CH2C(CH2)NH2_ads → CH2C(CH2)NH_ads + H_ads on aluminum-terminated theta-phase CuAl2(001); harmonic transition-state theory on optB88-vdW//rev-vdW-DF2 (remark: the same calculation in rev-vdW-DF2 missed its lab check on barriers); log10 of the forward rate constant in s⁻¹ at 200 °C 3.8; log10 of the forward rate constant in s⁻¹ at 300 °C 5.3; log10 of the forward rate constant in s⁻¹ at 400 °C 6.3
surface reaction SiClN(C(CH3)(NCH3))(CH3)(ads) → Me-amd(ads) + SiCl(ads) on CoSi(100) (Co/Si termination), Me-amd: N,N'-dimethylacetamidinate; optB88-vdW//rev-vdW-DF2 (remark: not checked against measurements); reaction energy with each species adsorbed separately -0.35 eV
bare amorphous InGaZnO4, N atom (bonded to 2 C and Ti, and to Zn of the surface) of intact adsorbed Ti(NMe2)4, coverage 0.86 per nm²; PBEsol ΔSCF on r2SCAN+rVV10 geometries (remark: not checked against measurements; one small patch, and a learned potential made the glass; at best metastable, as a reacted form is lower); N 1s core-level shift (CLS) referenced to N bonded to 2 C and Ti in a free Ti(NMe2)4 molecule 1.35 eV
the reaction SiH4* → SiH3* + H* on Si-terminated C49-TiSi2(021) (axes a < c < b); RPBE//rev-vdW-DF2 (remark: the reactant is unbound in this method, so this means little); activation barrier relative to the adsorbed reactant 0.13 eV
isolated S⁰–La⁰ atom pair, lowest electronic state found, relative to the separate atoms; scalar-relativistic r2SCAN (remark: not checked against measurements); V(r = 0.6 Å) 903.9 eV; V(r = 0.7 Å) 541.9 eV; V(r = 0.8 Å) 348.2 eV; V(r = 0.9 Å) 235.3 eV
amorphous In-Ga oxide (In:Ga = 1:2), O atom (bonded to 2 In and 2 Ga; 2.68 Å from the defect) at interstitial H (charge -1; as H on metal; nearest metals Ga at 1.8 Å, In at 1.9 Å, In at 2.7 Å, Ga at 2.9 Å and Ga at 3.4 Å); r2SCAN (remark: such values missed their lab check; a learned potential made the glass; usually not the lowest form at this charge); ¹⁷O C_Q -2.17 MHz; electric field gradient asymmetry parameter 0.50
bare monoclinic HfO2(-111), ordered monolayer of the carboxylic acid C12H22O2 (R-COOH → RCOO* + H*, R = undec-10-enyl, H* on a surface anion), 2.29 molecules per nm², 1 per cell; rev-vdW-DF2 (remark: this kind of calculation missed its lab check; such tilts were far too large); θ_tilt of the chains (vs surface normal) 68 °
4H-SiC, interstitial Fe, net spin 2 μB at charge +2 and 3 μB at charge +1, in a metastable form at charge +2; DD-r2SCAN (remark: a lower electronic state was found); (+/2+) charge transition level above the VBM 0.37 eV; (+/2+) charge transition level below the CBM 3.13 eV